Computed values

formula	symmetry	functional	atomic volume [Å3/atom]
Li4ZnSi2	R-3m	LDA	14.9
rhombohedral SrSnH6	#166	r2SCAN	11.7
tetragonal LiMg3Ge	#129	r2SCAN	21.7
monoclinic Cs7AuC58	#10	r2SCAN	14.4